formula  symmetry  case  theory  magnetization M [Bohr magnetons per atom]
InRh2Pu2  P4/mbm  -  PBEsol  1.96
ZnFe (110)  P4/mmm  t_film = 8.9 Å  r²SCAN+rVV10  1.33